Computed values

LuPdGe [P63mc]; MACE-MPA-0 (machine-learned potential); single-crystal elastic constant C44: 44.06 GPa; Poisson's ratio from the Hill-averaged bulk and shear moduli: 0.345; longitudinal sound velocity v$_{l}$ (polycrystalline): 4.010 km s⁻¹; transverse elastic wave velocity in the polycrystal: 1.952 km s⁻¹; θ$_{D}$^el: 244.0 K